First-principles data

compound  symmetry  system  theory  remark  result
m-HfO2  -  defect pair of titanium replacing hafnium and a vacant oxygen site (Ti_Hf–Va_O), O site with 4 Hf ligands, mean bond length 2.20 Å, net spin moment 1 μB when the charge is -1 and 2 μB when it is -2  r²SCAN  the host also self-traps holes; such values missed their lab check  emission width at 0 K (hole capture at charge -2) 0.48 eV
wurtzite GaN  P6_3mc  defect pair of phosphorus replacing nitrogen and a gallium interstitial (P_N–Ga_i), spin magnetic moments of 1 and 0 μB in charge states +2 and +1, respectively  HSE  one charge is never the lowest (negative U); such values missed their lab check  emission width at 0 K (electron capture at charge +2) 0.35 eV; emission width at 0 K (hole capture at charge +1) 0.39 eV
2H-AlN  -  defect pair of magnesium replacing aluminum and an interstitial hydrogen atom (Mg_Al–H_i), spin magnetic moments of 1 and 0 μB in charge states -1 and -2, respectively  DD-r2SCAN  one charge is never the lowest (negative U); the pair isn't bound at some charges; such values missed their lab check  emission width at 0 K (electron capture at charge -1) 0.84 eV; emission width at 0 K (hole capture at charge -2) 0.66 eV
c-In2O3  -  defect pair of carbon replacing oxygen and an interstitial hydrogen atom (C_O–H_i), spin magnetic moments of 1 and 0 μB in charge states +2 and +1, respectively  r²SCAN  it has rearranged away from the named sites; one charge is never the lowest (negative U); the host also self-traps holes; such values missed their lab check  emission width at 0 K (hole capture at charge +1) 0.42 eV
zinc-blende GaAs  F-43m  Se on As's site next to interstitial H, net spin 0 μB at charge +2 and 1 μB at charge +1, in a metastable form at charge +1  HSE  one charge is never the lowest (negative U); the pair isn't bound at some charges; such values missed their lab check  emission width at 0 K (hole capture at charge +1) 0.19 eV
4H-SiC  P63mc  O on C's site next to a vacancy of C, on the hexagonal site of C and the quasi-cubic site of C, net spin 1 μB at charge +3 and 0 μB at charge +2  HISS  one charge is never the lowest (negative U); the pair isn't bound at some charges; such values missed their lab check  emission width at 0 K (electron capture at charge +3) 0.44 eV
cubic Y2O3  -  cobalt replacing yttrium (Co_Y), 6-fold O-coordinated Y site, mean distance 2.28 Å, total magnetic moment 3 μB for q = +1 and 4 μB for q = 0, metastable configuration for q = +1  HISS  the same atoms are lower as another defect; such values missed their lab check  emission width at 0 K (electron capture at charge +1) 0.57 eV
zinc-blende GaP  F-43m  gallium antisite on the phosphorus site (Ga_P), spin magnetic moments of 2 and 1 μB in charge states 0 and -1, respectively  r²SCAN  the spin is unsure; such values missed their lab check  emission width at 0 K (electron capture at charge 0) 0.18 eV; emission width at 0 K (hole capture at charge -1) 0.15 eV
c-Si  -  defect pair of substitutional sulfur and substitutional sulfur (S_Si–S_Si), spin magnetic moments of 1 and 0 μB in charge states +1 and 0, respectively  r²SCAN  depends on the cell's size; such values missed their lab check  emission width at 0 K (electron capture at charge +1) 0.04 eV; emission width at 0 K (hole capture at charge 0) 0.04 eV
cubic diamond (C)  -  substitutional palladium (Pd_C), spin magnetic moments of 1 and 2 μB in charge states +1 and 0, respectively  r²SCAN  the spin is unsure; such values missed their lab check  emission width at 0 K (hole capture at charge 0) 0.17 eV
α-quartz SiO2  P3_221  defect pair of arsenic replacing silicon and carbon replacing oxygen (As_Si–C_O), spin magnetic moments of 1 and 0 μB in charge states +2 and +1, respectively  HSE  it has rearranged away from the named sites; the same atoms are lower as another defect; such values missed their lab check  emission width at 0 K (electron capture at charge +2) 0.68 eV
hexagonal La2O3  -  carbon replacing oxygen (C_O), spin magnetic moments of 2 and 1 μB in charge states +2 and +1, respectively  HSE  one charge is never the lowest (negative U); such values missed their lab check  emission width at 0 K (electron capture at charge +2) 0.44 eV